Pd<sub>3</sub>Ta(100) surface in Pmmn, #59, 9.1 Å slab by PET-OMAD-S (machine-learned potential) -> surface formation energy 1.95 J m-2
Co<sub>5</sub>Fe<sub>2</sub>Ni<sub>2</sub>Ru in Cm, #8 by BEEF-vdW (remark: doubtful: it includes the strain energy of another functional's geometry) -> enthalpy of formation 0.10 eV per atom
Fe<sub>4</sub>Si<sub>2</sub>Y(100) surface in P4<sub>2</sub>/mnm, #136, 10.5 Å slab by MS-B86bl (remark: doubtful: it includes the strain energy of another functional's geometry) -> surface formation energy 1.99 J m-2
Ti2Pt9Zn in P4/mmm, Co substituting for Pt (site 4 of 4), 1 in 18 by DFT-PBEsol -> lattice parameter along the a axis 3.879 Å, c-axis length 11.59 Å, doped-site bond distance d<sub>avg</sub>, averaged over the 12 nearest neighbours 2.697 Å, lattice volume change on a per-atom basis -1.150 %
SSe<sub>3</sub>SnTi in Cm, #8 by r2SCAN+D3(BJ) -> mean atomic volume 23.7 Å³/atom
C<sub>4</sub>NbTa<sub>2</sub>Ti(100) surface in I-4m2, #119, 11.0 Å slab by PET-OMat-S (machine-learned potential) -> surface formation energy 1.27 J m-2
As<sub>2</sub>Cs<sub>2</sub>HgK<sub>2</sub> in R-3m, #166, neutral mercury-on-arsenic antisite, 28-atom supercell by DFT-PBEsol -> calculated max. energy gap near E<sub>F</sub> 0.330 eV, calculated E<sub>LUMO</sub> − E<sub>HOMO</sub> 0.000 eV
Bi<sub>2</sub>CeLi<sub>3</sub> in C2/m, #12 by DFT (r2SCAN) -> density of states N(E) averaged over approximately E<sub>F</sub> ± 0.4 eV 1.157 states/eV per atom, spin polarization near E<sub>F</sub> 92.68 %, maximum atom-resolved spin moment 0.902 μ_B
F<sub>4</sub>Ni in P-1, #2 by N12 -> maximum atom-resolved spin moment 1.626 μ_B
Mg3Al2GeO8 in Cm, neutral O vacancy (site 6 of 8), 28-atom cell, from the pure elements by DFT-PBEsol -> E<sub>f</sub> 6.50 eV
ordered Mg<sub>0.5</sub>Zn<sub>0.5</sub>O in P6<sub>3</sub>mc, #186, neutral zinc monovacancy, 32-atom supercell, elemental reference states by DFT (LDA) (remark: doubtful: it includes the strain energy of another functional's geometry) -> E<sub>f</sub> 6.26 eV
Ge<sub>6</sub>S<sub>3</sub>SeTe<sub>2</sub> in P1, #1, neutral selenium-on-tellurium antisite (site 1 of 2), 24-atom supercell, elemental reference states by WC (remark: doubtful: it includes the strain energy of another functional's geometry) -> E<sub>f</sub> -0.48 eV